Computed values

orthorhombic EuGa₂Se₄ (Fddd, orthorhombic) by rev-vdW-DF2 → Eu spin moment 6.81 μ_B